Computed values

B2GP-PLYP-D3(BJ)//ωB97X-D3(BJ) run on CBr + O⁺ + 2e⁻ channel in the electron ionization of gas-phase COBr (remark: not checked against measurements) finished: Eth (thermochemical, 0 K) = 21.23 eV